Computed values

According to MACE-MPA-0 (machine-learned potential), W2MoO9 (space group Cmmm, No. 65) (-1% (001) biaxial strain) has a strain energy Es of 4.072 meV per atom and an average in-plane stress (tensile positive) of -4.252 GPa.